Computed values

When an In atom (bonded to 6 O; to 5 O without the defect; 2.53 Å from the defect) at interstitial H (charge -1; as a hydroxyl; nearest metals Ga at 2.3 Å, In at 2.5 Å, In at 2.5 Å, In at 2.8 Å and Ga at 2.9 Å) in a-InGaZnO (In:Ga:Zn = 3:1:1) is calculated with LAK on r2SCAN geometries (remark: such values missed their lab check, which had only other elements; a learned potential made the glass; it may ionize in a larger cell; metals trap two of the electrons, and in HSE06 such forms are almost never as stable as charge +1; includes a lasting rearrangement of the glass), the ¹¹⁵In NQCC (C_Q) is 104 MHz.
When interstitial N in alpha-quartz SiO2 (P3221) (charge -1, atom: O with 1 N at 1.46 Å and 1 Si at 1.83 Å, part of the defect) is calculated with HSE06 ΔSCF on r2SCAN geometries (remark: such values missed their lab check), the O 1s XPS chemical shift relative to the defect-free host is -2.12 eV.
When the reaction SiHF2* → SiHF* + F* on Si-terminated MnP-type RhSi(011) (axes b < a < c) is calculated with r2SCAN+rVV10//rev-vdW-DF2 (remark: the same calculation in rev-vdW-DF2 missed its lab check), the transition-state energy relative to the adsorbed reactant is 0.29 eV.
When the H_i defect in cubic diamond (C) (charge -1, D3d symmetry, atom: the defect's H, with 2 C as neighbours) is calculated with r²SCAN, the C-H-C angle is 180 degrees.
When [RuF5(H2O)]⁻ + F⁻ = [RuF6]²⁻ + H2O (aqueous) is calculated with ωB97M-V/SMD//B3LYP-D4 with 12 explicit outer waters (remark: this method missed its lab check; the method's mean absolute error on like measurements is 1.8 log units), the common logarithm of the equilibrium binding constant at 25 °C is -1.9 and the standard reaction Gibbs energy at 25 °C is 10.8 kJ mol⁻¹.
When H interstitial migration in titanium silicide TiSi2 (Cmcm) (no tunneling, in the fastest direction, along [100], under 1 bar of H2, as if the solution stayed dilute and no compound formed) is calculated with r2SCAN+rVV10 + harmonic transition-state theory on rescaled r2SCAN geometries and vibrations (remark: not checked against measurements), the log10 P (permeability in atoms/m/s, T = 100 °C) is 0.5, the log10 P (permeability in atoms/m/s, T = 400 °C) is 8.9 and the log10 P (permeability in atoms/m/s, T = 800 °C) is 12.8.
When the gas-phase reaction SnI4 → SnI3 + I is calculated with ωB97M-V//PBE0-D3(BJ), the bond dissociation enthalpy at 298 K is 210.1 kJ mol⁻¹, the ΔrG (298 K, 1 bar) is 164 kJ mol⁻¹, the ΔrG (500 K, 1 bar) is 132 kJ mol⁻¹ and the ΔrG (700 K, 1 bar) is 99 kJ mol⁻¹.
We ran ωB97M-V//ωB97X-D3(BJ) on gaseous IrCl(NH2)⁻ (triplet, anion of: amidochloroiridium) (remark: the singlet is spin-contaminated, so the true gap may differ much) and found that its ΔE(triplet → singlet) excluding zero-point energy is 0.24 eV.
We ran r²SCAN on amorphous indium gallium zinc oxide (In:Ga:Zn = 1:3:2 in atomic ratio) with interstitial oxygen (charge 0, as a peroxide ion, with O bonded to Zn at 2.06 Å, In at 2.16 Å, Zn at 2.17 Å, and O bonded to Zn at 1.94 Å, Zn at 1.99 Å) (remark: a learned potential made the glass) and found that its O–O bond length is 1.505 Å, its highest harmonic wavenumber of the defect with the host atoms frozen is 869 cm-1 and its mean Bader charge on those oxygen atoms is -0.71 e.
When a C atom (bonded to H and 2 C; C-C 1.39 to 1.46 Å) of intact adsorbed MgCp2 on Mo(110) with one threefold-site O atom per two top-layer Mo atoms (2×1 periodicity) (coverage 0.89 per nm²) is calculated with RPBE ΔSCF on r2SCAN+rVV10 geometries (remark: its lab check passed, but had no case like this; partly dissociated, with a bond stretched by over 18%), the C 1s XPS peak position on a Fermi-referenced binding-energy scale calibrated with one measured line is 283.93 eV.
When a substitutional vanadium impurity at the Ga site in indium gallium zinc oxide InGaZnO4 (P2/m) (with its cations ordered, net spin 1 μB at charge +1 and 2 μB at charge 0) is calculated with DD-r2SCAN (remark: such values missed their lab check), the vertical defect-to-conduction-band transition energy, initial charge 0 is 2.57 eV and the vertical emission energy for radiative hole capture at charge state 0 is 1.51 eV.
When a surface Rh atom (bonded to 9 Rh, and to O of the adsorbate; 0.1 Å above the adsorbate-free surface's top heavy atom) beside intact adsorbed H2O2 on bare Rh(111) (coverage 1.01 per nm²) is calculated with r2SCAN ΔSCF on r2SCAN+rVV10 geometries (remark: at best metastable, as a reacted form is lower), the Rh 3d5/2 XPS peak position on a Fermi-referenced binding-energy scale calibrated with one measured line is 307.07 eV, the Rh 3d5/2 relative binding energy (substrate line set to zero) is -0.15 eV, the initial-state term of ΔEB(Rh 3d5/2) relative to the substrate line is -0.21 eV and the core-hole screening contribution to the Rh 3d5/2 BE shift relative to the substrate signal is 0.06 eV.